Simulation summary

1. MgCoO2 (P4/mmm): DFT-PBEsol (remark: not the ground state) elastic constant C12 149.0 GPa, elastic constant C13 110.8 GPa, elastic constant C33 269.2 GPa, elastic constant C44 91.03 GPa, largest spin moment on one atom 2.016 μB, Poisson's ratio (Hill average) 0.304
2. MnRu2As (Fm-3m): DFT-PBEsol elastic constant C12 184.5 GPa, elastic constant C44 110.5 GPa, largest spin moment on one atom 3.311 μB, Poisson's ratio (Hill average) 0.317, longitudinal speed of sound in a polycrystal 6.034 km/s, transverse speed of sound in a polycrystal 3.122 km/s